rhombohedral DyRbO2 (space group R-3m), (11-20)-oriented surface, 3.5 Å film
functional: PBEsol
surface energy: 0.72 J/m2